compound & space group & system & functional & D(E) averaged from about 0.4 eV below to about 0.4 eV above EF [states/eV per atom] & E_strain [meV atom⁻¹] & mean in-plane stress σ∥ (positive = tensile) [GPa] \\
\hline
MgTi4O8 & R-3m & +1% biaxial strain in the (0001) plane & GFN1-xTB (tight binding) & 0.644 & 1.453 & 2.296 \\